[HSE06 (relaxed in HSE06)] oxygen vacancy in amorphous In–Zn–O (In:Zn = 1:1) (remark: a learned potential made the glass; not checked against measurements): inter-sample standard deviation of the long-range activation barrier for migration from the deepest site, charge state +2 = 0.13 eV
[DFT-r2SCAN] H interstitial in amorphous In-Ga-O (In:Ga = 1:1) (remark: a learned potential made the glass; the activation energy is too high, to judge by measurements): inter-sample standard deviation of the long-range activation barrier for migration from the deepest site, charge state +1 = 0.13 eV